With GGA-PBEsol, we obtain for the (11-20) surface of In2PAs (P3m1) (8.4 Å film) a ⟨dNN⟩ of 2.543 angstrom, a distance between the top and bottom atomic planes of the slab of 7.010 angstrom and a minimum interatomic distance of 2.496 angstrom. With WC, we obtain for a (1 0 0)-oriented surface of LiAg2Br3 (Cmmm) (thickness t = 8.4 Å) a calculated minimum direct band gap of 1.974 eV.